Crystal, Theory, Valence band lineup (BaNiO3 measured from PbTe) [eV]
hexagonal barium nickelate (11-20) on cubic lead telluride (110), r²SCAN+rVV10 with HSE06 band edges, -2.85